Simulation summary

- W(110) + 28.3 O/nm² (adsorbed on the bare surface), reaction O(g) → O(surface), 0.85 nm^2 surface supercell: r2SCAN+rVV10 (remark: this method missed its lab check; a rebuilt layer, which a real surface needn't reach) ΔE_r averaged over coverage from 0 to this value -6.34 eV
- gas-phase reaction SnEt4 + H2O → SnEt3(OH) + C2H6: transition-state theory on r2SCAN-D4//PBE0-D3(BJ) (remark: not checked against measurements; the barrier from the reactants' complex may be much higher) log10 of the pseudo-first-order rate coefficient (s⁻¹) at 200 °C under 100 Pa of the co-reactant -10.4, log10 of the pseudo-first-order rate coefficient (s⁻¹) at 300 °C under 100 Pa of the co-reactant -8.1, log10 of the pseudo-first-order rate coefficient (s⁻¹) at 400 °C under 100 Pa of the co-reactant -6.5
- tantalum arsenide (space group I4₁md, No. 109), unsupported 1.76-nm-thick nanosheet with (001) faces, made, thickness 12 atomic layers, Ta-terminated upper face and a different lower face, T = 300 K, current flow along the more resistive in-plane <100> axis, decomposed by projection onto atom-centered spheres: DFT-r2SCAN (remark: magnetic here, unlike the bulk, perhaps spuriously) fraction of the ballistic conductance carried by layer 1 from the top (Ta) 23.9 %, fraction of the ballistic conductance carried by layer 2 from the top (As) 2.5 %, fraction of the ballistic conductance carried by layer 3 from the top (Ta) 14.9 %, fraction of the ballistic conductance carried by layer 4 from the top (As) 1.9 %, fraction of the ballistic conductance carried by layer 5 from the top (Ta) 11.1 %, fraction of the ballistic conductance carried by layer 6 from the top (As) 2.1 %
- Ru(101̄5) surface with adsorbed Ru(acac)2, acac: acetylacetonate: rev-vdW-DF2 net charge of the adsorbed species by Bader analysis -1.02 e, Δφ on adsorption at 1.69 nm² per adsorbate -0.68 eV, highest harmonic vibrational frequency of the adsorbate 3063 1/cm
- Si(100)-(2×1) with H-Si-Si-H surface dimers (one H per dimer atom), reaction Si-H* + SiMe3(NMe2) → Si-NMe2* + SiHMe3 (SiMe3(NMe2) = (dimethylamino)trimethylsilane), 1.18 nm² surface unit cell, gas-phase pressure of 10 Pa: transition-state theory on HSE06-D3(BJ)//r2SCAN+rVV10 (remark: r2SCAN+rVV10 missed its lab check on sticking probabilities; with estimated vibrations) lg(k/s⁻¹) for the reaction starting from the adsorbed state, 250 °C -2.9
- Mg and Ti co-doped wurtzite GaN (4.17% and 4.17% of cation sites, respectively), zero stress, one Ga₄₄Mg₂Ti₂N₄₈ special quasirandom structure (SQS): DFT-HSE06 (remark: not checked against measurements) κ_⊥ (static, perpendicular to c, fixed strain) 9.56, κ_33 (static, fixed strain) 10.77
- reactant complex of the gas-phase abstraction Ru(EtCp)2 + OH → Ru(cyclo[C(CH2CH2)CHCHCHCH])(EtCp) + H2O, spin doublet: PW6B95-D3(BJ)//ωB97X-D3(BJ) (remark: not checked against measurements) enthalpy change from the free reactants at 298 K -43.8 kJ/mol
- hexagonal gallium nitride, native N interstitial neighboring a substitutional B impurity at the Ga site, Q = 0, S = 1/2, point group ~Cs: PBEsol on HSE06 geometries net unpaired spin on all boron atoms combined 0.01 electrons, net unpaired spin on all gallium atoms combined 0.07 electrons, net unpaired spin on all nitrogen atoms combined 0.93 electrons
- AlMe2Cl adsorbed on diamond(111), with one H on each top C atom, molecularly adsorbed at 1.14 per nm²: CCSD(T)-corrected RPA+rSE//r2SCAN+rVV10 (remark: not checked against measurements; the cluster correction is less sure than usual; counts from the monomer, though the vapour can be largely dimers) electronic adsorption energy ΔE_ads, exothermic negative -0.37 eV
- amorphous InGaZnO4 with 6.9 OH per nm², reaction O-H* + O-SiCl3* → (O)2SiCl2* + HCl (later ligand exchange; following O-H* + SiCl4 → O-SiCl3* + HCl; the grafted Si is bonded to one O of the surface), 1.16 nm² cell: RPBE//r2SCAN+rVV10 (remark: not checked against measurements; may be largely strain; one patch of a glass that a learned potential made) overall reaction energy, products separated 0.08 eV, pre-desorption reaction energy (to adsorbed products) -0.04 eV, energy cost of desorbing the gaseous product from the surface 0.12 eV
- Ti-doped t-HfO₂ (P42/nmc, 12.5% Ti on cation sites), coherent with the (001) plane of the polar phase at +2% biaxial strain, in its own most stable orientation, one SQS supercell (Hf₂₈Ti₄O₆₄): DFT (LDA) (remark: the same calculation in r2SCAN+rVV10 missed its lab check; the tetragonal cell is distorted, and is tetragonal only on average) mean static dielectric constant at fixed strain 32.0, static κ normal to the film at fixed strain, in-plane fourfold axis 37.3, smallest eigenvalue of the static ε_r tensor at zero strain change 19.3, intermediate principal component of the static permittivity tensor (clamped) 37.3, largest eigenvalue of the static dielectric tensor at fixed strain 39.3
- Si-doped monoclinic Hf₀.₅Zr₀.₅O₂ (P21/c) with 6.25% of cation sites substituted, coherent with the (111) plane of the polar phase at +2% biaxial strain, in its own most stable orientation, one SQS supercell (Hf₁₅Zr₁₅Si₂O₆₄): DFT-PBEsol (remark: not checked against measurements) theoretical VBM–CBM gap (counting any defect levels) 3.78 eV
- tungsten disilicide (space group I4/mmm, No. 139), Ge randomly substituted for Si, 12.2 defects per 100 lattice sites, i.e. 18% of the Si sublattice, static lattice, directionally averaged: LDA + Kubo-Greenwood on PBEsol geometries (remark: not checked against measurements; the extrapolation to zero broadening is over 20% unsure; the cells have too few levels near the Fermi level for a sure extrapolation; unreliable and perhaps mostly an artifact, as the method gives even the perfect crystal a sizable resistivity; the host has few or slow carriers, so it may be off severalfold) ρ_res 3.1 uOhm cm, ρ_res/c (c = defect concentration) 0.25 μΩ cm per % of sites
- step HI* + O* → OH* + I* on the (111) facet of Rh: harmonic transition-state theory on optB88-vdW//rev-vdW-DF2 (remark: the same calculation in rev-vdW-DF2 missed its lab check on barriers; a lower minimum lies just before the saddle) log10 of the forward rate coefficient in s⁻¹ per surface site at 200 °C, for unit coverages of the reactants 12.4, log10 of the forward rate coefficient in s⁻¹ per surface site at 300 °C, for unit coverages of the reactants 12.4, log10 of the forward rate coefficient in s⁻¹ per surface site at 400 °C, for unit coverages of the reactants 12.3
- alpha-alumina (space group R3̄c, No. 167), substitutional Cu impurity at the Al site, charge 0, spin 1, about C3 symmetry, nucleus: Al with 6 O at 1.84 to 1.98 Å, 3.24 Å from the atom with the most spin, mean of 3 alike: PBEsol on HSE06 geometries (remark: the isotropic part lacks core polarization) isotropic ²⁷Al HFCC -1.31 MHz, axial part b of the aluminum-27 hyperfine interaction (A∥ = A_iso + 2b) 0.48 MHz
- β-Si₃N₄(0001) surface with 6.0 OH/nm² and 6.0 NH/nm², ordered monolayer of the aminosilane C15H35NSi (O-H* + R-SiMe2(NMe2) → O-SiMe2R* + HNMe2, R = undecyl), 2 molecules per square nanometre, with 1 in the computational cell: BEEF-vdW on rev-vdW-DF2 geometries (remark: this kind of calculation missed its lab check; such changes were mostly too negative) ΔΦ (vacuum level shift, no band bending) -1.01 eV